{"compound": "LiAuTa2O6", "space_group": "#146", "method": "GGA-PBE", "remark": "doubtful", "hole effective mass m_h* harmonically averaged over directions [m₀]": 1.509}
{"compound": "ScH2F", "space_group": "#123", "method": "GGA-PBEsol", "hole effective mass m_h* harmonically averaged over directions [m₀]": 0.635}
{"compound": "Pb2AlNbO6", "space_group": "#123", "system": "+0.5% (001) biaxial strain", "method": "LDA", "hole effective mass m_h* harmonically averaged over directions [m₀]": 0.414, "strain energy E_s [meV atom⁻¹]": 0.605, "mean biaxial stress (tension positive) [GPa]": 1.909}
{"compound": "SnWO5", "space_group": "#107", "method": "LDA", "remark": "doubtful", "hole effective mass m_h* harmonically averaged over directions [m₀]": 1.540}
{"compound": "Sc2SnO5", "space_group": "#63", "method": "GGA-PBEsol", "hole effective mass m_h* harmonically averaged over directions [m₀]": 1.574}
{"compound": "Mg6S5Se", "space_group": "#156", "system": "(10-10) biaxial strain, ε_∥ = +2%, ε_⊥ = 0", "method": "LDA", "hole effective mass m_h* harmonically averaged over directions [m₀]": 0.634}
{"compound": "AgP2BiSe6", "system": "sheet, -1.5% biaxial strain in its plane", "method": "revPBE+D3(BJ)", "hole effective mass m_h* harmonically averaged over directions [m₀]": 1.203}
{"compound": "Ga5AlP6", "space_group": "#156", "system": "[1-100] axis strained by +1%, remaining dimensions unchanged", "method": "GGA-PBEsol", "hole effective mass m_h* harmonically averaged over directions [m₀]": 0.254}
{"compound": "LaOBiS2", "space_group": "P4/nmm", "method": "PBE+D3(BJ)", "remark": "doubtful", "hole effective mass m_h* harmonically averaged over directions [m₀]": 1.622}
{"compound": "HfWO5", "space_group": "#6", "system": "[010], [001] shear strain component = +1.2%", "method": "mBJ", "remark": "doubtful", "hole effective mass m_h* harmonically averaged over directions [m₀]": 3.394}
{"compound": "SrCaTi2O6", "space_group": "I-42m", "system": "-3.6% biaxial strain in the (001) plane", "method": "AM05", "hole effective mass m_h* harmonically averaged over directions [m₀]": 0.829}
{"compound": "Na2CuGe2O6", "space_group": "#14", "method": "PBE+U+D3(BJ)", "remark": "doubtful", "hole effective mass m_h* harmonically averaged over directions [m₀]": 8.059}
{"compound": "Al8P5As3", "space_group": "#6", "method": "GGA-PBE", "hole effective mass m_h* harmonically averaged over directions [m₀]": 0.354}
{"compound": "MgCdSSe", "space_group": "R3m", "system": "+1.5% uniaxial strain along [11-20]", "method": "GGA-PBEsol", "hole effective mass m_h* harmonically averaged over directions [m₀]": 0.389, "strain energy E_s [meV atom⁻¹]": 0.754, "uniaxial stress σ (positive in tension) [GPa]": 0.680}
{"compound": "GeSi5N8", "space_group": "#6", "system": "-2% (001) biaxial strain", "method": "GFN1-xTB (tight binding)", "hole effective mass m_h* harmonically averaged over directions [m₀]": 1.923, "strain energy E_s [meV atom⁻¹]": 9.485, "mean biaxial stress (tension positive) [GPa]": -6.670}
{"compound": "W2Mo2S7Se", "space_group": "#8", "system": "+2.4% (100) biaxial strain", "method": "PBE+D3(BJ)", "hole effective mass m_h* harmonically averaged over directions [m₀]": 0.614, "strain energy E_s [meV atom⁻¹]": 17.12, "mean biaxial stress (tension positive) [GPa]": 6.221}
{"compound": "Ge3Si3N8", "space_group": "#174", "system": "+1.6% (0001) biaxial strain", "method": "LAK", "remark": "doubtful", "hole effective mass m_h* harmonically averaged over directions [m₀]": 2.721}
{"compound": "PbSi2N4", "space_group": "#11", "method": "GGA-PBEsol", "remark": "doubtful", "hole effective mass m_h* harmonically averaged over directions [m₀]": 1.566}
{"compound": "Tl2ClI", "space_group": "Amm2", "method": "r²SCAN+rVV10", "hole effective mass m_h* harmonically averaged over directions [m₀]": 0.378}
{"compound": "HfO2", "space_group": "#29", "method": "GGA-PBEsol", "hole effective mass m_h* harmonically averaged over directions [m₀]": 1.899}
{"compound": "Ba2ScGaO4F2", "space_group": "I4/mmm", "method": "GGA-PBEsol", "remark": "doubtful", "hole effective mass m_h* harmonically averaged over directions [m₀]": 1.048}
{"compound": "Al4MgZnO8", "space_group": "F-43m", "system": "-2% biaxial strain in the (111) plane", "method": "GGA-PBE", "remark": "doubtful", "hole effective mass m_h* harmonically averaged over directions [m₀]": 1.068}
{"compound": "ScB2AlN4", "space_group": "#111", "method": "GGA-PBEsol", "hole effective mass m_h* harmonically averaged over directions [m₀]": 1.481, "modulus of rigidity (Hill average) [GPa]": 66.45, "VRH Young's modulus [GPa]": 182.3, "single-crystal elastic constant C11 [GPa]": 304.0, "single-crystal elastic constant C12 [GPa]": 205.9}
{"compound": "In2Ga3AlN6", "space_group": "#8", "system": "-1.2% (100) biaxial strain", "method": "GGA-PBE", "hole effective mass m_h* harmonically averaged over directions [m₀]": 0.355, "strain energy E_s [meV atom⁻¹]": 3.228, "mean biaxial stress (tension positive) [GPa]": -3.327}